amorphous MoO3 with 4.1 OH/nm² (model of the native oxide on Mo), MoO2Cl2 adsorbed on a full inhibitor layer of butanethiol (bound by BuSH + OH* → C4H9S* + H2O; 4.1 per nm²), less one molecule per cell,, surface cell area 1.46 nm² | r2SCAN+rVV10 (remark: not checked against measurements; one patch of a glass that a learned potential made) | molecular E_ads, negative for exothermic adsorption -1.00 eV
(0001) surface of β-Si3N4 with 6.0 OH and 6.0 NH groups per square nanometre, bis(tert-butylimido)bis(dimethylamido)molybdenum adsorbed, surface cell area 1.50 nm² | rev-vdW-DF2//r2SCAN+rVV10 (remark: not checked against measurements; the slab has a lower form) | molecular E_ads, negative for exothermic adsorption -0.98 eV
amorphous HfO2 with 6.7×10¹⁴ OH/cm², methoxo(methyl)bis(methylcyclopentadienyl)hafnium adsorbed on a full inhibitor layer of (dimethylamino)trimethylsilane (bound by SiMe3(NMe2) + H* → SiC3H9* + C2H7N; 2.5 per nm²), surface cell area 1.19 nm² | ωB97M-V//r2SCAN+rVV10 (remark: not checked against measurements; includes a rearrangement of the surface; one patch of a glass that a learned potential made) | molecular E_ads, negative for exothermic adsorption -1.02 eV
amorphous Ta2O5 with 4.7×10¹⁴ OH/cm², tricarbonyl(trimethylenemethane)ruthenium adsorbed, surface cell area 1.27 nm² | HSE06-D3(BJ)//r2SCAN+rVV10 (remark: not checked against measurements; one patch of a glass that a learned potential made; the slab has a lower form) | molecular E_ads, negative for exothermic adsorption -1.12 eV
bare W(110), tetrakis(dimethylamido)hafnium adsorbed on a full inhibitor layer of 1-hexyne (bound by BuCCH → C6H9* + ½ H2; 5.4 per nm²), 1.48 nm² cell | optB88-vdW//r2SCAN+rVV10 (remark: not checked against measurements) | molecular E_ads, negative for exothermic adsorption -0.85 eV
clean TiSi2(001) with the C54 structure, tetrakis(dimethylamido)hafnium adsorbed on a full inhibitor layer of aniline (bound by aniline → C6H6N* + H*; 4.5 per nm²), surface cell area 1.57 nm² | optB88-vdW//r2SCAN+rVV10 (remark: not checked against measurements; the slab has a lower form) | molecular E_ads, negative for exothermic adsorption -0.83 eV
methylated amorphous SiO2 (a model of SiOCH), with 2.8 Si-CH3 and 1.4 OH per nm², trimethylaluminium adsorbed, 1.45 nm² cell | optB88-vdW//r2SCAN+rVV10 (remark: not checked against measurements; one patch of a glass that a learned potential made; the slab may have a lower form) | molecular E_ads, negative for exothermic adsorption -1.03 eV
hydroxylated m-ZrO2(-111) with 4.5 bridging OH/nm², MoO2Cl2 adsorbed on a full inhibitor layer of (dimethylamino)trimethylsilane (bound by SiMe3(NMe2) + H* → SiC3H9* + C2H7N; 3.0 per nm²), surface cell area 1.33 nm² | rev-vdW-DF2//r2SCAN+rVV10 (remark: not checked against measurements) | molecular E_ads, negative for exothermic adsorption -0.25 eV
Cu(111) (clean surface), HfCl4 adsorbed, surface cell area 0.88 nm² | RPBE//r2SCAN+rVV10 (remark: not checked against measurements) | molecular E_ads, negative for exothermic adsorption 0.86 eV
bare TiN(100) slab, MoO2Cl2 adsorbed on a full inhibitor layer of pyridine (bound by pyridine → C5H4N* + ½ H2; 4.5 per nm²), surface cell area 1.78 nm² | r2SCAN+rVV10 (remark: not checked against measurements; the adsorbed precursor is ionized, so this holds only at about one per cell) | molecular E_ads, negative for exothermic adsorption -1.21 eV
amorphous Al2O3 with 7.2×10¹⁴ OH/cm², aniline adsorbed, surface cell area 1.11 nm² | HSE06-D3(BJ)//r2SCAN+rVV10 (remark: not checked against measurements; one patch of a glass that a learned potential made; the slab has a lower form) | molecular E_ads, negative for exothermic adsorption -1.51 eV
4H-SiC(0001) with each outermost Si atom capped by a single OH, aniline adsorbed, surface cell area 0.98 nm² | optB88-vdW//r2SCAN+rVV10 (remark: not checked against measurements; on the hexagonally stacked one of this polytype's two terraces) | molecular E_ads, negative for exothermic adsorption -0.74 eV
Ru(0001) (clean surface), tetrakis(dimethylamido)titanium adsorbed on a full inhibitor layer of aniline (bound by aniline → C6H6N* + ½ H2; 1.9 per nm²), less one molecule per cell,, surface cell area 1.57 nm² | optB88-vdW//r2SCAN+rVV10 (remark: not checked against measurements) | molecular E_ads, negative for exothermic adsorption -2.14 eV
Mo(110) (clean surface), MoO2Cl2 adsorbed on a full inhibitor layer of methoxytrimethylsilane (bound by SiMe3(OMe) → SiC4H11O* + ½ H2; 2.6 per nm²), surface cell area 1.54 nm² | r2SCAN+rVV10 (remark: not checked against measurements) | molecular E_ads, negative for exothermic adsorption -4.60 eV
amorphous InGaZnO4 with 6.9 OH per nm², MoO2Cl2 adsorbed on a full inhibitor layer of (dimethylamino)trimethylsilane (bound by SiMe3(NMe2) + H* → SiC3H9* + C2H7N; 3.4 per nm²), less one molecule per cell,, 1.16 nm² cell | rev-vdW-DF2//r2SCAN+rVV10 (remark: not checked against measurements; one patch of a glass that a learned potential made; the slab has a lower form) | molecular E_ads, negative for exothermic adsorption -1.10 eV